DFT results

Crystal; Symmetry; Theory; Remark; Highest Γ-point phonon frequency [cm^-1]
Ni2CuGa; I4/mmm, No. 139; r2SCAN meta-GGA; without LO-TO splitting; 275